amorphous HfO2 bearing 6.7 fluorine atoms per square nanometer, surface Hf atom (bonded to 3 O and 3 F, and to O of the adsorbate; 2.7 Å below the adsorbate-free surface's top heavy atom) beside intact adsorbed MoO2Cl2, coverage 0.84 × 10¹⁴ cm⁻² by r²SCAN on r²SCAN+rVV10 geometries (remark: one small patch, and a learned potential made the glass; the surface is metastable, as it has a lower form; at best metastable, as a reacted form is lower) → Bader charge of Hf (ground state) 2.70 e, Bader charge of Hf (with the core hole, counting its charge) 2.88 e
β-phase ZrF4(100) with a single added ZrF4 unit, reaction Zr(NMe2)3* + F* + HNMe2(g) → Zr(NMe2)4* + HF(g) at the added Zr atom (originally bonded to 6 F), in-plane supercell area: 1.54 nm2 by r²SCAN+rVV10 (remark: not checked against measurements; a state may be metastable) → reaction energy of the ligand's uptake 1.72 eV
a shorted capacitor of polar (Pca21) Hf0.5Zr0.5O2 (001) between Ti-ended TiN(111) electrodes, 8 cation planes thick, ordered alloy, rock-salt TiN strained to fit the film, abrupt single-domain model, polarization counted from cubic fluorite, with 1/2 F added for each outermost cation at its top interface, at the top electrode by LDA on r²SCAN+rVV10 geometries (remark: the same calculation in r2SCAN+rVV10 missed its lab check; sensitive to spin; includes any change in the interface's bonding) → change in the electron barrier on polarization switching (pointing away from the electrode minus toward it) -0.10 eV
t-ZrO2 (101) slab in vacuum (P42/nmc, 6 cation layers), indexed on a 3.6 × 3.6 × 5.2 Å cell, bare, doped with 1 N for O and 1 F for O per 45 Å² cell, dopants in the second cation layer by one-shot HSE06 on r²SCAN+rVV10 orbitals and geometries (remark: the same calculation in r2SCAN+rVV10 missed its lab check) → segregation energy from the film's middle (negative if favorable) -0.289 eV per N
V_OH defect (one H inside an O vacancy) in a-In-Hf-Zn-O with In:Hf:Zn = 3:1:2, averaged across sites by DD-PBE0 (remark: a learned potential made the glass; not checked against measurements; some of its traps are shallow in r2SCAN, and may ionise in a larger cell; at some sites another trap is over 1 eV lower) → transition level below conduction band (+1/-1) -0.11 eV, transition level below conduction band (+1/-1, after any downhill hop at each charge) -0.24 eV
diffusion of the interstitial O along the coincidence interface of C54 TiSi2(001) with N-terminated wurtzite AlN(000-1), matched at 4:9 surface cells, rotated by 0.1°, AlN strained by 2.5% and 1.9%, with a the shortest axis and c the longest by RPBE (remark: the same calculation in r2SCAN missed its lab check; an idealized interface) → segregation energy from the same defect in bulk TiSi2 (negative if bound) -2.67 eV
GaSb, (V_Sb–V_Ga) defect complex, charge 0, atom: Sb with 3 Ga at 2.63 to 2.65 Å, 2.3 Å from the defect by HSE06 ΔSCF on r²SCAN geometries (remark: such values missed their lab check, which had only other elements; one k-point can split like atoms by about 0.3 eV) → core-level Sb 3d binding-energy shift (relative to the perfect crystal) -0.63 eV
the reaction Sc(acac)3* → Sc(acac)2* + acac* on Al/Sc-terminated Al3Sc(111) precovered with 3.4 C2H5 per nm², 2.03 nm² cell, acac: acetylacetonate by RPBE//rev-vdW-DF2 (remark: the layer rearranges into a higher form than its reference, and a lower one may exist; DFT didn't follow the whole path; the reactant is unbound in this method, so this means little) → activation barrier from the adsorbed reactant 0.41 eV
interstitial O near the interface of Al2SiO5 on GaN(0001), 1.3 Å into the GaN from interface 2, the N face, (000-1), of GaN against Al2SiO5, bonded to 4 Ga at charge +2, bonded to 3 Ga at charge -2, Fermi level at the VBM of GaN, against O2 molecules by HISS (remark: one site in one model; includes a wider rearrangement of the stack; not checked against measurements) → formation energy (charge -1) 3.55 eV, formation energy (charge -2) 6.43 eV
HfZrO4 (Cmmm), La on Hf's site by r2SCAN → distance from the La atom to its nearest neighbour, O (charge +1) 2.28 Å, displacement of the La atom from the lattice site (charge +1) 0.48 Å
ScAl (No. 221), Mg_Sc center by PBEsol on r²SCAN geometries (remark: not checked against measurements) → solution energy (against bulk Mg and bulk Sc) 0.89 eV
gas-phase ligand exchange Hf(N(CH3)2)3Cp + BH3 → HfH(N(CH3)2)2Cp + BH2N(CH3)2 by transition-state theory with Eckart tunneling on ωB97M-V//ωB97X-D3(BJ) (remark: not checked against measurements; in ωB97M-V at 300 °C it's limited by collisions, so only an upper bound; overstated, as the saddle lies below the reactants) → log10 of the reaction probability per collision (100 °C, high-pressure limit) 0.0, log10 of the reaction probability per collision (200 °C, high-pressure limit) 0.0, log10 of the reaction probability per collision (300 °C, high-pressure limit) 0.0, log10 of the reaction probability per collision (400 °C, high-pressure limit) 0.0
Y-doped wurtzite AlN with Y on 33.3% of cation sites, (0001) film, biaxial strain ε = +1%, one Al32Y16N48 quasirandom cell, lowest-lying unconstrained +P to −P path found, 48 f.u. by r2SCAN (remark: not checked against measurements) → switching barrier 25.2 meV per formula unit
alpha-Al2O3 (No. 167), (Cu_i–Ga_Al) defect complex, charge +3, spin 1, about C1 symmetry, nucleus: O with 1 Cu at 1.90 Å, 3 Al at 1.90 to 2.11 Å and 1 Ga at 2.20 Å, 1.9 Å from the atom with the most spin by HSE06 → isotropic ¹⁷O hyperfine coupling a -18.4 MHz, axial ¹⁷O hyperfine coupling b (A∥ = a + 2b) -15.5 MHz, quadrupole coupling eQVzz/h of ¹⁷O -3.59 MHz, field-gradient asymmetry η 0.83, net spin on the atom (in its Voronoi cell) 0.164 electrons, net s spin on the atom (in its PAW sphere) 0.006 electrons
the reaction cyclo[C(CH2)CHCHCHCH]* → cyclo[C(CH)CHCHCHCH]* + H* on Si-terminated HfSi(210) (axes b < c < a) by optB88-vdW//rev-vdW-DF2 (remark: not checked against measurements) → reaction energy (each species adsorbed separately) 0.49 eV
4H-SiC, Be_C center, 4H polytype, charge +3, spin 1/2, on the quasi-cubic site of C, about C1 symmetry, nucleus: Si with 4 C at 1.87 to 1.89 Å, 3.07 Å from the atom with the most spin by r²SCAN on HSE06 geometries (remark: the isotropic part lacks core polarization) → isotropic ²⁹Si hyperfine coupling a -34.3 MHz, axial ²⁹Si hyperfine coupling b (A∥ = a + 2b) -0.89 MHz
amorphous GaZnO_x (Ga/Zn = 1/2), O atom (bonded to 1 Ga and 2 Zn; 3.77 Å from the defect) at an O vacancy holding one H (charge -1; as H on metal; the missing O was bonded to 4 Zn; nearest metals Zn at 1.8 Å, Zn at 1.8 Å, Zn at 2.0 Å, Zn at 2.2 Å and Ga at 3.1 Å) by LAK on r²SCAN geometries (remark: such values missed their lab check; a learned potential made the glass; it may ionize in a larger cell; metals trap two of the electrons, and in HSE06 such forms are almost never as stable as charge +1) → quadrupole coupling C_Q of ¹⁷O 4.67 MHz
Si(110) surface with all other sites capped by H, band of the Si-H stretch of SiH bonded to three Si (2 modes per cell) at the reacting site after the step Ga(CH3)3(g) → Ga(CH3)2* + CH3* (at two bonded surface atoms (bare Si and bare Si)), slab model with a cell area of 1.3 nm² by r²SCAN+rVV10 (remark: the product may have lower forms) → mean length of the stretching bonds 1.498 Å, Cartesian force constant between the bond's two atoms (along the bond) 15.4 eV/Å²
amorphous InZnO_x (In/Zn = 1/1), O atom (bonded to 1 In and 3 Zn; 3.92 Å from the defect) at an O vacancy holding two H (charge +2; as one H on metal and a hydroxyl; the missing O was bonded to 3 In and 1 Zn; nearest metals Zn at 1.8 Å, In at 2.2 Å, In at 2.3 Å, In at 2.8 Å and In at 3.0 Å) by r2SCAN (remark: such values missed their lab check; a learned potential made the glass) → quadrupole coupling C_Q of ¹⁷O -2.85 MHz, field-gradient asymmetry η 0.45
atomic Cl adsorbed on Ni/Si-terminated NiSi(111) precovered with 1.3 iPr-amd per nm², 1.54 nm² cell, iPr-amd: N,N'-diisopropylacetamidinate by optB88-vdW//rev-vdW-DF2 (remark: the same calculation in rev-vdW-DF2 missed its lab check on clean surfaces) → adsorption energy (negative if bound) -3.87 eV
amorphous InGaO_x (In/Ga = 1/2), O atom (bonded to 1 In and 2 Ga; to 2 In and 2 Ga without the defect; 1.82 Å from the defect) at an O vacancy (charge +2; the missing O was bonded to 1 In and 2 Ga; nearest metals Ga at 2.1 Å, In at 2.1 Å, Ga at 2.2 Å, Ga at 2.6 Å and Ga at 3.4 Å) by HSE06 on r²SCAN geometries (remark: such values missed their lab check; a learned potential made the glass) → quadrupole coupling C_Q of ¹⁷O 4.60 MHz
clean (111) surface of rhodium, Cl atom (bonded to W, and to 2 Rh of the surface; one of 2 alike) of intact adsorbed WCl5, coverage 1.01 × 10¹⁴ cm⁻² by RPBE ΔSCF on r²SCAN+rVV10 geometries (remark: its lab check passed, but had no case like this; includes a rearrangement of the slab; may be in another magnetic state; at best metastable, as a reacted form is lower) → core-level Cl 2p3/2 binding energy (from the Fermi level, calibrated to one measured line) 198.70 eV
amorphous In-Ga-Zn oxide (In:Ga:Zn = 2:3:1), O atom (neighbours Ga at 1.90 Å (which has 5 O), Ga at 1.98 Å (4 O), In at 2.11 Å (5 O), Zn at 2.20 Å (5 O); 2.47 Å from the defect) at an O vacancy (charge 0; the missing O was bonded to 2 In and 2 Ga; nearest metals Ga at 1.6 Å, In at 1.8 Å, In at 2.5 Å, Ga at 2.8 Å and Zn at 2.9 Å) by LAK on r²SCAN geometries (remark: such values missed their lab check; a learned potential made the glass) → quadrupole coupling C_Q of ¹⁷O 4.53 MHz, field-gradient asymmetry η 0.66
NiAl (No. 221), vanadium diffusing by the vacancy mechanism, substitutional on the Al site, paired with V_Al by RPBE on r²SCAN geometries → magnetic moment of V (at the transition state) 1.23 μB
surface reaction Al(CH3CH(CH2)CH3)2Cl(ads) → Al(CH3CH(CH2)CH3)Cl(ads) + CH3CH(CH2)CH3(ads) on RuAl(110) with mixed Al/Ru termination by rev-vdW-DF2 → Al-C distance in the transition state (breaking bond) 2.38 Å, magnitude of the transition state's imaginary frequency (rigid slab) 84 cm-1, net Bader charge on the adsorbate in the transition state 0.14 e, zero-point correction to the forward barrier -0.02 eV
the reaction Ru(CH2CHCHCH2)(CO)3* → Ru(CH2CHCHCH)(CO)3* + H* on Ru(0001) by harmonic transition-state theory on r²SCAN+rVV10//rev-vdW-DF2 (remark: the same calculation in rev-vdW-DF2 missed its lab check on barriers; a ligand is bound by another atom than usual) → log10 of the forward rate constant in s⁻¹ (200 °C) 11.2, log10 of the forward rate constant in s⁻¹ (300 °C) 11.5, log10 of the forward rate constant in s⁻¹ (400 °C) 11.8, log10 of the backward rate constant in s⁻¹ (300 °C, per site at unit coverages) 7.3
ordered In0.25Al0.75P (No. 215), Li_i center, atomically ordered alloy, each species in equilibrium with its pure elemental phase by rev-vdW-DF2 with HSE06 band edges (remark: a lower state may be missing; not checked against measurements) → formation energy with Fermi level in mid gap -0.48 eV, most stable charge with Fermi level in mid gap 1 e
IrO2 (P42/mnm), In on Ir's site by r2SCAN (remark: not checked against measurements) → solution energy (against bulk In and bulk Ir) -1.47 eV
H–Ge(111) (one Ge–H bond per surface Ge), gain peak (mostly the Ge-H stretch of GeH bonded to three Ge; the higher in wavenumber of 2 such) in the infrared difference spectrum (after less before, reacting groups only, field normal to the surface, 20 cm-1 line width) of the step Ge-H* + SiMe3(NMe2) → Ge-SiMe3* + HNMe2, slab model with a cell area of 1.2 nm² by r²SCAN+rVV10 (remark: the product may have lower forms) → harmonic wavenumber 2072 cm-1
interstitial H atom close to the interface between SiO2 and 4H-SiC(11-20), distance to interface 1 = 4.3 Å, in a-SiO2, CN(O) = 1 at q = +1, CN(Si) = 1 at q = -1 by TASK (remark: one site in one model; a metastable level in HSE06; its rebonding leaves an atom further out short of a bond; the H stays a proton, with its electrons on the stack's own atoms; the same calculation in HSE06 missed its lab check) → transition level above valence band of 4H-SiC (0/-1) 1.61 eV
gaseous Ni(OH)(hfac), name: (hexafluoroacetylacetonato)(hydroxo)nickel by B2GP-PLYP-D3(BJ)//ωB97X-D3(BJ) (remark: the singlet is spin-contaminated, so the true gap is probably about twice this) → electronic energy of the singlet relative to the triplet 0.52 eV
amorphous InZnO_x (In/Zn = 2/1), O atom (bonded to 4 In at 2.18 to 2.26 Å), defect-free, melt-quenched sample 4 by LAK on r²SCAN geometries (remark: such values missed their lab check; a learned potential made the glass) → quadrupole coupling C_Q of ¹⁷O 1.79 MHz